First-principles data

The carbon–hydrogen complex (C_As–H_i) in zinc-blende gallium monoarsenide in F-43m, No. 216 (charge 0, C3v symmetry, local vibrational mode: the highest of 4, mainly a stretch of C-H) was studied in r²SCAN, where its anharmonic fundamental wavenumber (along this mode alone) equals 2636 cm-1, its anharmonic first-overtone wavenumber equals 5114 cm-1, its anharmonic fundamental wavenumber (with D in place of H) equals 1964 cm-1, its anharmonic H/D wavenumber ratio equals 1.342 and its anharmonic change of the wavenumber (from the harmonic one) equals -5.8 %. The hydrogen–oxygen complex (H_i–O_i) in monoclinic hafnium(IV) oxide (charge -1, C1 symmetry, local vibrational mode: the highest of 3, mainly a stretch of O-H) was studied in r²SCAN (remark: the neighbours' giving way would lower it by roughly 2%), where its anharmonic fundamental wavenumber (along this mode alone) equals 3447 cm-1, its anharmonic first-overtone wavenumber equals 6678 cm-1, its anharmonic fundamental wavenumber (with D in place of H) equals 2549 cm-1, its anharmonic H/D wavenumber ratio equals 1.352 and its anharmonic change of the wavenumber (from the harmonic one) equals -5.6 %.